First-principles data

FeCo<sub>3</sub>B<sub>4</sub> (Pm)
functional: r2SCAN
plasma frequency: 1.85 eV
rms electron group velocity at E<sub>F</sub>: 1.95 ×10⁵ m/s
resistivity–mean free path product (ρλ): 31.5 ×10⁻¹⁶ Ω m²
minimum plasma frequency: 1.62 eV
Drude plasma energy (maximum over directions): 2.13 eV
best-axis ρλ: 25.5 ×10⁻¹⁶ Ω m²

CaCu2Al3 (P6/mmm)
functional: r2SCAN
plasma frequency: 5.51 eV
rms electron group velocity at E<sub>F</sub>: 8.90 ×10⁵ m/s
resistivity–mean free path product (ρλ): 15.0 ×10⁻¹⁶ Ω m²
minimum plasma frequency: 5.36 eV
Drude plasma energy (maximum over directions): 5.58 eV
best-axis ρλ: 14.7 ×10⁻¹⁶ Ω m²

La4RuSeS2 (P2/m)
functional: r2SCAN+rVV10
plasma frequency: 2.67 eV
rms electron group velocity at E<sub>F</sub>: 3.21 ×10⁵ m/s
resistivity–mean free path product (ρλ): 24.4 ×10⁻¹⁶ Ω m²
minimum plasma frequency: 2.16 eV
Drude plasma energy (maximum over directions): 3.12 eV
best-axis ρλ: 18.2 ×10⁻¹⁶ Ω m²

Ti<sub>6</sub>Co<sub>5</sub>Zn (Immm)
functional: r2SCAN
plasma frequency: 3.28 eV
rms electron group velocity at E<sub>F</sub>: 3.08 ×10⁵ m/s
resistivity–mean free path product (ρλ): 15.0 ×10⁻¹⁶ Ω m²
minimum plasma frequency: 3.13 eV
Drude plasma energy (maximum over directions): 3.39 eV
best-axis ρλ: 14.0 ×10⁻¹⁶ Ω m²

As₂Co₂Pr (I4/mmm, tetragonal)
functional: r2SCAN
plasma frequency: 4.18 eV
rms electron group velocity at E<sub>F</sub>: 5.23 ×10⁵ m/s
resistivity–mean free path product (ρλ): 15.4 ×10⁻¹⁶ Ω m²
minimum plasma frequency: 3.84 eV
Drude plasma energy (maximum over directions): 4.79 eV
best-axis ρλ: 11.8 ×10⁻¹⁶ Ω m²

YAg<sub>6</sub>Al<sub>4</sub> (P-6m2)
functional: r2SCAN
plasma frequency: 5.41 eV
rms electron group velocity at E<sub>F</sub>: 7.88 ×10⁵ m/s
resistivity–mean free path product (ρλ): 14.3 ×10⁻¹⁶ Ω m²
minimum plasma frequency: 5.09 eV
Drude plasma energy (maximum over directions): 6.00 eV
best-axis ρλ: 11.0 ×10⁻¹⁶ Ω m²

Co<sub>2</sub>Pt (I4/mmm)
functional: r2SCAN
plasma frequency: 7.07 eV
rms electron group velocity at E<sub>F</sub>: 5.62 ×10⁵ m/s
resistivity–mean free path product (ρλ): 6.77 ×10⁻¹⁶ Ω m²
minimum plasma frequency: 6.43 eV
Drude plasma energy (maximum over directions): 7.37 eV
best-axis ρλ: 5.83 ×10⁻¹⁶ Ω m²

Sr<sub>2</sub>Pt<sub>4</sub>GaSn<sub>3</sub> (P-4m2)
functional: r2SCAN
plasma frequency: 4.54 eV
rms electron group velocity at E<sub>F</sub>: 5.98 ×10⁵ m/s
resistivity–mean free path product (ρλ): 14.8 ×10⁻¹⁶ Ω m²
minimum plasma frequency: 3.06 eV
Drude plasma energy (maximum over directions): 5.12 eV
best-axis ρλ: 11.4 ×10⁻¹⁶ Ω m²

Ca<sub>2</sub>AgAtO<sub>6</sub> (R3)
functional: r2SCAN
plasma frequency: 0.40 eV
rms electron group velocity at E<sub>F</sub>: 1.39 ×10⁵ m/s
resistivity–mean free path product (ρλ): 515 ×10⁻¹⁶ Ω m²
minimum plasma frequency: 0.37 eV
Drude plasma energy (maximum over directions): 0.45 eV
best-axis ρλ: 407 ×10⁻¹⁶ Ω m²

CaMnCuGe<sub>2</sub> (I-4m2)
functional: r2SCAN
plasma frequency: 3.29 eV
rms electron group velocity at E<sub>F</sub>: 6.14 ×10⁵ m/s
resistivity–mean free path product (ρλ): 28.8 ×10⁻¹⁶ Ω m²
minimum plasma frequency: 1.53 eV
Drude plasma energy (maximum over directions): 3.88 eV
best-axis ρλ: 20.8 ×10⁻¹⁶ Ω m²

YPd<sub>12</sub>Sn<sub>3</sub> (P4/mmm)
functional: r2SCAN
plasma frequency: 2.36 eV
rms electron group velocity at E<sub>F</sub>: 5.17 ×10⁵ m/s
resistivity–mean free path product (ρλ): 47.9 ×10⁻¹⁶ Ω m²
minimum plasma frequency: 1.80 eV
Drude plasma energy (maximum over directions): 2.59 eV
best-axis ρλ: 40.0 ×10⁻¹⁶ Ω m²

ZrNbMo (I4mm)
functional: r2SCAN
plasma frequency: 5.09 eV
rms electron group velocity at E<sub>F</sub>: 3.94 ×10⁵ m/s
resistivity–mean free path product (ρλ): 8.54 ×10⁻¹⁶ Ω m²
minimum plasma frequency: 3.98 eV
Drude plasma energy (maximum over directions): 5.56 eV
best-axis ρλ: 7.18 ×10⁻¹⁶ Ω m²

CaSc<sub>3</sub>Se<sub>4</sub> (P4/mmm)
functional: r2SCAN
plasma frequency: 4.26 eV
rms electron group velocity at E<sub>F</sub>: 5.28 ×10⁵ m/s
resistivity–mean free path product (ρλ): 15.3 ×10⁻¹⁶ Ω m²
minimum plasma frequency: 2.41 eV
Drude plasma energy (maximum over directions): 4.93 eV
best-axis ρλ: 11.9 ×10⁻¹⁶ Ω m²

SrAg2Ga (Pnma)
functional: r2SCAN
plasma frequency: 2.61 eV
rms electron group velocity at E<sub>F</sub>: 4.21 ×10⁵ m/s
resistivity–mean free path product (ρλ): 34.3 ×10⁻¹⁶ Ω m²
minimum plasma frequency: 1.78 eV
Drude plasma energy (maximum over directions): 3.43 eV
best-axis ρλ: 21.7 ×10⁻¹⁶ Ω m²

La2NiSnN (P21/m)
functional: r2SCAN
plasma frequency: 2.02 eV
rms electron group velocity at E<sub>F</sub>: 3.21 ×10⁵ m/s
resistivity–mean free path product (ρλ): 41.8 ×10⁻¹⁶ Ω m²
minimum plasma frequency: 0.88 eV
Drude plasma energy (maximum over directions): 3.08 eV
best-axis ρλ: 19.1 ×10⁻¹⁶ Ω m²

La<sub>2</sub>RhCuAs<sub>2</sub>O<sub>2</sub> (P-4m2)
functional: r2SCAN
plasma frequency: 3.56 eV
rms electron group velocity at E<sub>F</sub>: 4.72 ×10⁵ m/s
resistivity–mean free path product (ρλ): 19.6 ×10⁻¹⁶ Ω m²
minimum plasma frequency: 0.49 eV
Drude plasma energy (maximum over directions): 4.34 eV
best-axis ρλ: 13.2 ×10⁻¹⁶ Ω m²

KCuPaS4 (P21/m)
functional: r2SCAN
plasma frequency: 2.52 eV
rms electron group velocity at E<sub>F</sub>: 7.03 ×10⁵ m/s
resistivity–mean free path product (ρλ): 54.2 ×10⁻¹⁶ Ω m²
minimum plasma frequency: 0.06 eV
Drude plasma energy (maximum over directions): 4.37 eV
best-axis ρλ: 18.1 ×10⁻¹⁶ Ω m²

Eu<sub>4</sub>PdPt<sub>3</sub> (Pmm2)
functional: r2SCAN
plasma frequency: 2.22 eV
rms electron group velocity at E<sub>F</sub>: 1.93 ×10⁵ m/s
resistivity–mean free path product (ρλ): 34.6 ×10⁻¹⁶ Ω m²
minimum plasma frequency: 1.92 eV
Drude plasma energy (maximum over directions): 2.62 eV
best-axis ρλ: 25.1 ×10⁻¹⁶ Ω m²

Ta2Fe (I4/mmm)
functional: r2SCAN
plasma frequency: 4.60 eV
rms electron group velocity at E<sub>F</sub>: 5.78 ×10⁵ m/s
resistivity–mean free path product (ρλ): 14.6 ×10⁻¹⁶ Ω m²
minimum plasma frequency: 3.83 eV
Drude plasma energy (maximum over directions): 4.93 eV
best-axis ρλ: 12.6 ×10⁻¹⁶ Ω m²

Zr<sub>2</sub>VZn (P4/mmm)
functional: r2SCAN
plasma frequency: 2.18 eV
rms electron group velocity at E<sub>F</sub>: 3.13 ×10⁵ m/s
resistivity–mean free path product (ρλ): 34.5 ×10⁻¹⁶ Ω m²
minimum plasma frequency: 1.95 eV
Drude plasma energy (maximum over directions): 2.29 eV
best-axis ρλ: 31.8 ×10⁻¹⁶ Ω m²

NiPtGa (P6<sub>3</sub>/mmc)
functional: r2SCAN
plasma frequency: 4.84 eV
rms electron group velocity at E<sub>F</sub>: 6.42 ×10⁵ m/s
resistivity–mean free path product (ρλ): 13.8 ×10⁻¹⁶ Ω m²
minimum plasma frequency: 3.14 eV
Drude plasma energy (maximum over directions): 5.50 eV
best-axis ρλ: 10.8 ×10⁻¹⁶ Ω m²

Sr<sub>2</sub>PtAu<sub>3</sub>Ge<sub>4</sub> (P-4m2)
functional: r2SCAN
plasma frequency: 5.04 eV
rms electron group velocity at E<sub>F</sub>: 6.72 ×10⁵ m/s
resistivity–mean free path product (ρλ): 14.0 ×10⁻¹⁶ Ω m²
minimum plasma frequency: 3.37 eV
Drude plasma energy (maximum over directions): 5.70 eV
best-axis ρλ: 10.9 ×10⁻¹⁶ Ω m²

Sc2Ti2BiSb (I4mm)
functional: r2SCAN
plasma frequency: 2.21 eV
rms electron group velocity at E<sub>F</sub>: 2.57 ×10⁵ m/s
resistivity–mean free path product (ρλ): 27.4 ×10⁻¹⁶ Ω m²
minimum plasma frequency: 1.77 eV
Drude plasma energy (maximum over directions): 2.40 eV
best-axis ρλ: 23.3 ×10⁻¹⁶ Ω m²

Ni2Pd2Pt5 (C2/m)
functional: r2SCAN
plasma frequency: 5.05 eV
rms electron group velocity at E<sub>F</sub>: 3.99 ×10⁵ m/s
resistivity–mean free path product (ρλ): 8.93 ×10⁻¹⁶ Ω m²
minimum plasma frequency: 4.01 eV
Drude plasma energy (maximum over directions): 5.57 eV
best-axis ρλ: 7.38 ×10⁻¹⁶ Ω m²

RhPd2Sn2 (Cmc21)
functional: r2SCAN
plasma frequency: 3.89 eV
rms electron group velocity at E<sub>F</sub>: 4.86 ×10⁵ m/s
resistivity–mean free path product (ρλ): 17.5 ×10⁻¹⁶ Ω m²
minimum plasma frequency: 2.44 eV
Drude plasma energy (maximum over directions): 4.47 eV
best-axis ρλ: 13.8 ×10⁻¹⁶ Ω m²

MgPd<sub>14</sub>Zn (P4/mmm)
functional: r2SCAN
plasma frequency: 4.89 eV
rms electron group velocity at E<sub>F</sub>: 3.40 ×10⁵ m/s
resistivity–mean free path product (ρλ): 8.50 ×10⁻¹⁶ Ω m²
minimum plasma frequency: 4.31 eV
Drude plasma energy (maximum over directions): 5.15 eV
best-axis ρλ: 7.90 ×10⁻¹⁶ Ω m²

ScNb<sub>2</sub>Ru<sub>3</sub> (P4/mmm)
functional: r2SCAN
plasma frequency: 3.87 eV
rms electron group velocity at E<sub>F</sub>: 4.05 ×10⁵ m/s
resistivity–mean free path product (ρλ): 15.1 ×10⁻¹⁶ Ω m²
minimum plasma frequency: 2.36 eV
Drude plasma energy (maximum over directions): 4.43 eV
best-axis ρλ: 11.6 ×10⁻¹⁶ Ω m²

Pu2CuSi2 (C2/m)
functional: r2SCAN
plasma frequency: 1.47 eV
rms electron group velocity at E<sub>F</sub>: 1.60 ×10⁵ m/s
resistivity–mean free path product (ρλ): 43.1 ×10⁻¹⁶ Ω m²
minimum plasma frequency: 1.17 eV
Drude plasma energy (maximum over directions): 1.77 eV
best-axis ρλ: 28.6 ×10⁻¹⁶ Ω m²

La4Ir2Au5 (P2/m)
functional: r2SCAN
plasma frequency: 2.71 eV
rms electron group velocity at E<sub>F</sub>: 3.81 ×10⁵ m/s
resistivity–mean free path product (ρλ): 28.3 ×10⁻¹⁶ Ω m²
minimum plasma frequency: 2.04 eV
Drude plasma energy (maximum over directions): 3.38 eV
best-axis ρλ: 21.8 ×10⁻¹⁶ Ω m²

AgMnO<sub>3</sub> (Im-3)
functional: r2SCAN+U
plasma frequency: 2.79 eV
rms electron group velocity at E<sub>F</sub>: 4.10 ×10⁵ m/s
resistivity–mean free path product (ρλ): 26.9 ×10⁻¹⁶ Ω m²
transport spin polarization: 100 %

Cu<sub>4</sub>Zn<sub>4</sub>Ga (I4/mmm)
functional: r2SCAN
plasma frequency: 8.68 eV
rms electron group velocity at E<sub>F</sub>: 12.8 ×10⁵ m/s
resistivity–mean free path product (ρλ): 8.52 ×10⁻¹⁶ Ω m²
minimum plasma frequency: 8.60 eV
Drude plasma energy (maximum over directions): 8.72 eV
best-axis ρλ: 8.49 ×10⁻¹⁶ Ω m²

Zr<sub>4</sub>NiCu (I422)
functional: r2SCAN
plasma frequency: 3.26 eV
rms electron group velocity at E<sub>F</sub>: 2.86 ×10⁵ m/s
resistivity–mean free path product (ρλ): 14.1 ×10⁻¹⁶ Ω m²
minimum plasma frequency: 3.04 eV
Drude plasma energy (maximum over directions): 3.66 eV
best-axis ρλ: 11.1 ×10⁻¹⁶ Ω m²